Calculated properties

Crystal	Case	Theory	Remark	Result
a free-standing (111) film of 5 cation layers cut from polar orthorhombic (Pca21) ZrO2	polar axis c, with 2 H2O taken up on each face per 46 Å² cell	r2SCAN on r2SCAN+rVV10 geometries	not checked against measurements; includes the effect of the field from its faces' net charge; it may have no barrier to the lower form; only metastable	excess energy per surface area (mean of both faces, relative to the crystal and free H2O at 0 K) 0.418 J/m²; energy relative to the bulk monoclinic (P21/c) phase and free H2O at 0 K 169.4 meV per cation
free-standing (101) slab of polar orthorhombic (Pca21) Hf₀.₅Zr₀.₅O₂ with 8 cation layers	c as the polar axis, Hf and Zr alternating plane by plane, 2 O removed from each face of the 37 Å² slab cell with 2 F added for each one	LDA on r2SCAN+rVV10 geometries	not checked against measurements; includes the effect of the field from its faces' net charge; it may have no barrier to the lower form; only metastable	excess energy per surface area (mean of both faces, relative to the crystal and free HF and H2O at 0 K) -0.246 J/m²; energy relative to the bulk monoclinic (P21/c) phase and free HF and H2O at 0 K -27.2 meV per cation; energy change from the bare film (per O replaced by 2 F, taking up HF and giving off H2O, negative if favorable) -2.643 eV
free-standing (101) slab of polar orthorhombic (Pca21) HfO₂ with 8 cation layers	polar axis along c, uptake of 3 HCl per face per 36 Å² cell, face polarity as cut	LDA on r2SCAN+rVV10 geometries	not checked against measurements; the film left that phase as it relaxed, and what it became depends on the search	excess energy per surface area (mean of both faces, relative to the crystal and free HCl at 0 K) -0.280 J/m²; energy relative to the bulk monoclinic (P21/c) phase and free HCl at 0 K -30.8 meV per cation; energy change from the bare film (per HCl taken up, negative if favorable) -1.882 eV